Calculated properties

Crystal & Space group & Theory & net magnetic moment μ [Bohr magnetons per atom] \\
\hline
monoclinic ThVO₄Br & C2/m, #12 & r2SCAN+rVV10 & 0.00 \\
orthorhombic ZnB₁₂C₂ & Imma, #74 & r2SCAN & 0.00 \\
Po2Te3 & R-3m & r2SCAN+rVV10 & 0.00 \\
monoclinic KBaFeWO₅F & C2, #5 & r2SCAN+U & 0.00 \\